Cr_Si in Si2N2O in #36 (charge -1, spin 3/2, about C1 symmetry, nucleus: Si with 1 O at 1.63 Å and 3 N at 1.68 to 1.73 Å, 3.08 Å from the atom with the most spin) was studied in PBEsol on HSE06 geometries, where its net unpaired spin inside the atomic Voronoi polyhedron equals 0.010 electrons.

rock salt-type ZnO:Ca (41.7% of cations) (σ = 0, single SQS configuration, Zn28Ca20O48) was studied in LDA (remark: the same calculation in r2SCAN+rVV10 missed its lab check), where its E − Ewz equals -15.6 meV per formula unit.

the gas-phase dissociative electron attachment e⁻ + MnCp(CO)2(PH3) → Mn(CO)2(PH3) + Cp⁻ was studied in B2GP-PLYP-D3(BJ)//ωB97X-D3(BJ) (remark: not checked against measurements; the double hybrid and the other functionals disagree; spin-contaminated), where its thermodynamic threshold energy at 0 K equals 4.74 eV.

The O atom (of those within 4 Å) whose 1s level changes most at an O vacancy (charge 0) in amorphous In-Ga-Zn oxide (In:Ga:Zn = 10:1:1) was studied in r2SCAN with a full core hole (remark: such values missed their lab check; a learned potential made the glass; some sites may ionize in a larger cell; some sites aren't minima in HSE06; some sites include a lasting rearrangement of the glass), where its shift in the O K-edge absorption threshold from that of the same atom with no defect, average of the 4 sites with bonds to 2 indium and 1 gallium atoms equals -0.50 eV, its average defect-induced shift in the absorption onset of the O K edge, same atom with and without the defect, for the 6 absorbing sites bonded to 3 In equals -0.42 eV, its average defect-induced shift in the absorption onset of the O K edge, same atom with and without the defect, for the 8 absorbing sites bonded to 4 In equals -0.43 eV, its O K-edge absorption centroid shift relative to the same atom without the defect, averaged over 26 sites equals -0.11 eV, its O K-edge XANES centroid shift vs. the same atom without the defect (min of 26 sites) equals -0.60 eV and its O K-edge absorption centroid shift relative to the same atom without the defect, maximum over 26 sites equals 0.41 eV.

An O atom (bonded to 2 In and 1 Zn; to 3 In and 1 Zn without the defect; 2.12 Å from the defect) at interstitial H (charge +1; as a hydroxyl; nearest metals In at 2.6 Å, In at 2.6 Å, In at 2.8 Å, Zn at 2.9 Å and Zn at 3.1 Å) in a-InZnO (In:Zn = 1:1) was studied in LAK on r2SCAN geometries (remark: such values missed their lab check; a learned potential made the glass), where its ¹⁷O QCC (C_Q) equals 3.45 MHz.

Within PBEsol ΔSCF on r2SCAN+rVV10 geometries, a C atom (bonded to 3 H and C; C-C 1.53 Å) of intact adsorbed ZnEt2 on bare (10-10) face of beta-Si3N4 (surface coverage 0.76 nm⁻²) (remark: not checked against measurements; at best metastable, as a reacted form is lower) is found to have a C 1s BE shift relative to C bonded to 3 H and C in isolated gas-phase DEZ of -1.24 eV.

O diffusion along the symmetrical [1-10] tilt boundary (Σ = 3, (112) boundary plane) in body-centred cubic Nb was studied in RPBE (remark: the same calculation in r2SCAN missed its lab check), where its substitutional O energy relative to the most stable O site there equals 1.88 eV and its energy of O in the interstitial position above its ground-state configuration there equals 0.00 eV.

polar o-ZrO2 co-doped on the cation sublattice with Si (3.12%) and Ti (3.12%) (zero external stress, single Zr30SiTiO64 SQS cell, concerted ferroelectric switching by O migration across the cation layers via Pbcm) was studied in PBEsol (remark: not checked against measurements; the polar phase is strongly distorted), where its switching barrier Eb equals 131.9 meV per formula unit, its energy of the switched state relative to the initial state, with the dopant sites unchanged equals 1.8 meV per formula unit and its ½ΔP on switching, c-axis component equals 76.9 μC/cm2.